Simulation summary

Calculations on Mg2Ir2P (P4/mbm) with PBEsol (remark: doubtful: the cell is unstable against strain in DFT) yield an elastic modulus C11 of 172.9 GPa, an elastic modulus C12 of 282.2 GPa, an elastic modulus C13 of 80.94 GPa, an elastic modulus C33 of 186.8 GPa and an elastic modulus C44 of 39.58 GPa.